According to r2SCAN, the Ag-Ga-Bi compound Ag<sub>2</sub>Ga<sub>2</sub>Bi in #139 has a reflectance at 450 nm of 76 %, a reflectance at 550 nm of 75 %, a reflectance at 633 nm of 76 % and a reflectance at 650 nm of 76 %.
At the r2SCAN level, LaPd2Ga in Pnma shows a reflectance at 450 nm of 50 %, a reflectance at 550 nm of 53 %, a reflectance at 633 nm of 54 % and a reflectance at 650 nm of 54 %.